DFT results

TS3 of Si-Sn bond oxidation by aqueous H₂O₂ in the SiH₂(OH)-SnH₃ model cluster of SiGeSn, 3 further explicit waters, etchant at 1 mol/L, multistep oxidation; at this point: Sn-O forms, Si-Sn breaks, O-O breaks and H transfer | B3LYP-D4/C-PCM | length of the Si–Sn bond to the leaving group 2.711 Å | unsigned wavenumber of the imaginary mode 272 cm-1